DFT results

Sr2PdAg, (110)-oriented film, ≈13 Å thick, Ag → Li substitution at the outermost Ag sites
functional: r²SCAN
remark: doubtful
electronic density of states near the Fermi level (within about 0.2 eV): 0.552 states/eV per atom

TaNb2MoS8 [P1, no. 1], Sb_Nb defect (site 2 of 2), site fraction 1/4
functional: HSE
electronic density of states near the Fermi level (within about 0.4 eV): 0.389 states/eV per atom

Rb2NaMnH6 [P-3m1, no. 164], V_Mn^× defect, supercell of 60 atoms
functional: TASK
remark: doubtful: differences from other cells or methods may come from unequal k-meshes, smearings or other settings
maximum spin magnetic moment on a single atom: 3.402 Bohr magnetons

CuIrS2, (11-20) film, about 14 Å thick (on the ordered crystal's own axes), with Rh for the outermost Ir
functional: HSE
calculated lowest direct bandgap: 1.081 eV